Calculated properties

Formula & Space group & Functional & Density of states within about 0.4 eV of the Fermi level [states/eV per atom] \\
\hline
LaBi & Fm-3m & DFT-LDA & 0.225 \\